Calculated properties

compound, symmetry, theory, result
L12 Co3Pt, -, DFT (r2SCAN), Co magnetic moment 2.12 μB; Pt magnetic moment 0.36 μB
orthorhombic SrIrIn2Ga2 intermetallic, "Pmma, no. 51", DFT (r2SCAN), Ga 4s orbital occupancy per atom 1.1; centre of gravity of the occupied Ga 4s states with respect to the Fermi energy -6.43 eV; Ga 4p orbital occupancy per atom 2.1; centre of gravity of the occupied Ga 4p states with respect to the Fermi energy -3.58 eV
orthorhombic Ni5Au intermetallic, "Cmmm, no. 65", DFT (r2SCAN), E_f 0.08 eV/atom
Li2NpPuN4, I-4m2, hybrid DFT (HSE06), computed minimum direct energy gap 1.34 eV
tetragonal zirconium titanium arsenide (Zr2TiAs2), "P4/mbm, no. 127", DFT (r2SCAN), Fermi-level DOS projected onto Zr 4d orbitals (per eV per Zr atom) 0.34; Fermi-level DOS projected onto Ti 3d orbitals (per eV per Ti atom) 0.88; Fermi-level DOS projected onto As 4s orbitals (per eV per As atom) 0.008; Fermi-level DOS projected onto As 4p orbitals (per eV per As atom) 0.066
rhombohedral rubidium lithium gallium bromide (RbLiGa2Br8), "R-3, no. 148", r2SCAN+rVV10 shifted to the HSE06 gap, n(E ⊥ c) at 589 nm 1.89; refractive index at 589 nm for light polarized along c 1.87
tetragonal Ag2MgSbSe4, "I-4, no. 82", r2SCAN+rVV10, Fermi-level DOS projected onto Ag 4d orbitals (per eV per Ag atom) 0.13; Fermi-level DOS projected onto Sb 5s orbitals (per eV per Sb atom) 0.64; Fermi-level DOS projected onto Sb 5p orbitals (per eV per Sb atom) 0.032; Fermi-level DOS projected onto Se 4p orbitals (per eV per Se atom) 0.66
hexagonal YPt2Al3 intermetallic, "P6/mmm, no. 191", DFT (r2SCAN), bare plasma frequency ωpl 4.28 eV; RMS Fermi velocity 6.07 ×10⁵ m/s; bulk resistivity × electron mean free path 17.8 ×10⁻¹⁶ Ω m²; lowest Drude plasma frequency 3.64 eV; maximum plasma frequency 5.34 eV; electrical resistivity times electron mean free path (ρ·λ) for transport along the best axis 13.0 ×10⁻¹⁶ Ω m²
Ba3Zn2In3, C2/m, DFT (r2SCAN), EFG Vzz (Zn) 6.37 ×10²¹ V/m²; electric field gradient asymmetry η at the zinc nucleus 0.50; size of the Zn NMR quadrupolar coupling CQ 18.8 MHz; Zn NQR frequency ν_NQR (highest line) 5.40 MHz
K2H2Se, C2/c, DFT (r2SCAN), computed minimum direct energy gap 4.10 eV
orthorhombic yttrium scandium boride (Y2ScB6), "Pbam, no. 55", DFT (r2SCAN), Re(ε) at 633 nm 6.7; imaginary dielectric function ε2(633 nm) 13
orthorhombic W2Co3Rh3 intermetallic, "Amm2, no. 38", DFT (r2SCAN), largest spin magnetic moment in an atom-centered sphere 1.48 μB